Formula & Case & Functional & Remark & I$_{IR}$ per cell (E ⊥ surface) [km/mol] \\
\hline
α-cristobalite SiO2(101) with 4.9 single silanols per nm² & band of the rock of CH2 bonded to C and O (mixed with the O-C stretch of CH2 bonded to C and O; the 2nd highest in wavenumber of 3 such; one mode per cell) at the reacting site after the step O-HfCl3* + glycol → O-HfCl2(OCH2CH2OH)* + HCl (earlier: HfCl4 binds at O-H and loses Cl as HCl), 1.6 nm² cell & DFT-PBEsol & not checked against measurements; another conformer than in r2SCAN+rVV10; the product may have lower forms & 2.0 \\